We ran DFT-PBEsol on the PdSi2Ti(010) surface [Pmc21] (4.8 Å thin film) and found that its E_vac − E_CBM is 4.57 eV.
We ran DFT-PBEsol on the AlGaN2(010) surface [Pmc21] (10.9 Å thin film) and found that its E_vac − E_CBM is 3.62 eV.
We ran DFT-PBE on the F4MgZn(100) surface [Cmmm] (13.4 Å thin film) and found that its E_vac − E_CBM is 4.70 eV.
We ran vdW-DF-cx on the AgAl2CuO4(11-20) surface [P-6m2] (7.3 Å thin film) and found that its E_vac − E_CBM is 3.71 eV.
When the (010) surface of SnGeN2 [Ima2] (3.9 Å film) is calculated with DFT-PBE, the E_vac − E_CBM is 3.93 eV.
When a nanosheet of MoO6W [Pmn21] (layer number N = 1) is calculated with DFT (LDA) (remark: doubtful), the E_vac − E_CBM is 7.37 eV.
When the GeO4Si(100) surface [Cmmm] (12.3 Å thin film) is calculated with TPSS, the E_vac − E_CBM is 4.91 eV.
We ran PBE0@PBE on the zinc-blende ZnTe(110) surface (13.0 Å thin film) and found that its E_vac − E_CBM is 2.74 eV. As measured, ZnTe (F-43m) has an electron affinity of 3.5 eV (300 K).
When the Mg3SSe2(11-20) surface [P3m1] (4.1 Å thin film) is calculated with DFT-PBEsol, the E_vac − E_CBM is 3.34 eV.
We ran PBE+D3(BJ) on a nanosheet of S7SeSn3Ti [Cm] (2L) and found that its E_vac − E_CBM is 5.89 eV.
We ran HSE03 on the (11-20) surface of InGaSb2 [P3m1] (4.5 Å film) and found that its E_vac − E_CBM is 3.60 eV.
We ran HSE06@PBE on the (110) surface of zinc-blende SiGe [F-43m] (21.8 Å film, hydrogen-capped) and found that its E_vac − E_CBM is 3.41 eV.
We ran DFT-PBEsol on the Hg2SSe(010) surface [Cm] (6.4 Å thin film) and found that its E_vac − E_CBM is 4.47 eV.
We ran DFT-PBE on the dicalcium stannate(010) surface [Pbam] (4.8 Å thin film) and found that its E_vac − E_CBM is 2.24 eV.
We ran hybrid DFT (HSE06) on the Hg2MgSTe2(11-20) surface [P3m1] (4.5 Å thin film) and found that its E_vac − E_CBM is 3.50 eV.
When the (010) surface of monoclinic HfO2 [P21/c] (7.8 Å film) is calculated with PW91 (remark: doubtful: the cell's symmetry or starting geometry may have kept it from a lower structure), the E_vac − E_CBM is 1.98 eV. Measurements on HfO2 (phase not stated) find an electron affinity of 2.5 eV.